First-principles data

the hafnium nickel sulfide Hf2NiS4 (Cm) was studied in N12 (remark: doubtful: differences from other cells or methods may come from unequal k-meshes, smearings or other settings), where its highest Γ-point phonon frequency of the simulation cell equals 397.6 cm^-1.
the yttrium rhodium gallium carbide YRh2Ga2C (Fmmm) was studied in PET-MAD-S 1.6 (machine-learned potential), where its highest Γ-point phonon frequency of the simulation cell equals 824.1 cm^-1.
Within HSE06+D3(BJ), TeOS (P21/m) is found to have a highest Γ-point phonon frequency of the simulation cell of 649.9 cm^-1.
Within hybrid DFT (HSE06), KBrCl2 (R-3m) is found to have a highest Γ-point phonon frequency of the simulation cell of 282.3 cm^-1 and a KBr3–KCl3 mixing energy (R-3m endmembers as reference) of -89.53 meV/atom.
CdMgGe2P3As (P1) was studied in hybrid DFT (HSE06), where its highest Γ-point phonon frequency of the simulation cell equals 385.9 cm^-1 and its Cd2Ge2P3As–Mg2Ge2P3As mixing energy (C2 endmembers as reference) equals -1.971 meV/atom.
Within r2SCAN+D3(BJ), In2Se3 (Cm) is found to have a highest Γ-point phonon frequency of the simulation cell of 216.2 cm^-1.
Within PET-MAD-S 1.6 (machine-learned potential), the tungsten silicide WSi (Amm2) is found to have a highest Γ-point phonon frequency of the simulation cell of 423.3 cm^-1.
silicon dioxide (SiO2) (C2/m) was studied in DFT (r2SCAN), where its highest Γ-point phonon frequency of the simulation cell equals 990.5 cm^-1.
the magnesium zinc silicide MgZnSi (F-43m) was studied in HISS, where its highest Γ-point phonon frequency of the simulation cell equals 324.0 cm^-1.
Within PET-OMat-S+D3(BJ) (machine-learned potential), the potassium sodium thallium bromide KNa2TlBr4 (P2/m) is found to have a highest Γ-point phonon frequency of the simulation cell of 162.8 cm^-1.
Within DFT (PBEsol), wurtzite SiGe (P63mc) is found to have a highest Γ-point phonon frequency of the simulation cell of 403.7 cm^-1 and a mixing energy relative to Si and Ge in the P63/mmc structure of 15.35 meV/atom.
MgScMn2Al (I-4m2) was studied in PET-OMat-S (machine-learned potential), where its highest Γ-point phonon frequency of the simulation cell equals 367.5 cm^-1.